Calculated properties

r2SCAN+rVV10 predicts that one V atom on free-standing monolayer 1H-MoS2 with two neighbouring empty S columns (remark: not checked against measurements; assumes that the spin changes freely; leaving the opening costs more) has a permeation barrier across the sheet, referenced to the lowest-energy site of 1.67 eV.